DFT results

Q: What does B3LYP-D4/C-PCM with 12 explicit outer waters give for [Ti(CH$_{3}$O$_{3}$S)(OH)$_{3}$(H$_{2}$O)$_{2}$] in water (octahedral, singlet, ligand bound by 1 sulfuryl O; ligand, in any protonation state: methanesulfonate)?
A: The mean bond length from Ti to the ligand's sulfuryl O is 2.123 Å, the mean Ti–O(hydroxo) distance is 1.831 Å, the average Ti–OH₂ bond length is 2.220 Å, the hydrogen-bond number N$_{HB}$ (donor: solute, acceptor: outer waters) is 6 and the number of H-bonds accepted from outer-shell waters is 6.